DFT results

When AlMe2(OiPr) adsorbed on hydroxylated α-Al2O3(0001), with 15.3 bridging OH per nm² (coverage 0.73 per nm², intact) is calculated with r2SCAN+rVV10 (remark: not checked against measurements; counts from the monomer, though the vapour can be largely dimers), the adsorption energy (negative if bound) is -2.25 eV. When an isolated pair of neutral H and Xe atoms (lowest electronic state found, spin-unrestricted) is calculated with scalar-relativistic r2SCAN, the net number of unpaired spins (0.05 Å apart) is 1, the net number of unpaired spins (0.07 Å apart) is 1, the net number of unpaired spins (0.1 Å apart) is 1, the net number of unpaired spins (0.125 Å apart) is 1, the net number of unpaired spins (0.15 Å apart) is 1 and the net number of unpaired spins (0.2 Å apart) is 1.